{"formula": "amorphous In-Ga-Zn oxide (In:Ga:Zn = 3:2:1)", "case": "In atom (neighbours O at 2.02, 2.07, 2.18, 2.22, 2.30 and 2.50 Å; nearest metal In at 3.00 Å), defect-free, quenched sample 5", "xc": "LAK ΔSCF on r2SCAN geometries", "remark": "not checked against measurements; a learned potential made the glass", "In 3d core-level shift (CLS) from the mean In binding energy in the pristine film [eV]": -0.12}
{"formula": "cubic O3Y2", "sg": "Ia-3", "case": "H(i)-H(i), defect charge -1, electron spin 1/2, point symmetry ~C3", "xc": "DD-PBE0 on HSE06 geometries", "remark": "this charge is never the stable one", "integrated spin density summed over all H sites [electrons]": 0.63, "integrated spin density summed over all O sites [electrons]": 0.37, "integrated spin density summed over all Y sites [electrons]": 0.00}
{"formula": "anosovite-type N5Ta3", "case": "Rh(Ta) center, 8f Wyckoff site, 6 N neighbours, mean distance 2.09 Å", "xc": "DFT-r2SCAN", "remark": "the spin is unsure", "number of unpaired electrons in the +6 charge state": 0.0, "number of unpaired electrons in the +5 charge state": 1, "number of unpaired electrons in the +3 charge state": 1, "number of unpaired electrons in the +2 charge state": 0.0, "number of unpaired electrons in the 0 charge state": 0.0, "number of unpaired electrons in the -1 charge state": 1}
{"formula": "AlH(CH3)2* → AlH(CH3)* + CH3* step on a mixed Al/Sc-terminated Al3Sc(111) slab carrying 8.6 co-adsorbed Cl per nm²", "case": "periodic surface cell of 1.16 square nanometres", "xc": "optB88-vdW//rev-vdW-DF2", "remark": "the same calculation in rev-vdW-DF2 missed its lab check on clean surfaces' barriers; an adsorbed state may be short-lived", "activation barrier for the back reaction starting from separately adsorbed products [eV]": 1.26}